a collision-limit estimate on ωB97M(2)//PBE0-D3(BJ) gives the gas-phase reaction Ru(allyl)2 → Ru(allyl) + allyl (remark: not checked against measurements; a ground state's spin is unsure) a log10 of an upper bound on the high-pressure rate constant in s⁻¹ at 200 °C of -17.9, a log10 of an upper bound on the high-pressure rate constant in s⁻¹ at 300 °C of -11.3 and a log10 of an upper bound on the high-pressure rate constant in s⁻¹ at 400 °C of -6.7. vdW-DF2 gives SiH2(NMe2)2 adsorbed on bare W(110) (molecular adsorption, coverage 0.88 nm⁻²) a minimum Si-W distance between adsorbate Si and surface W of 2.62 Å.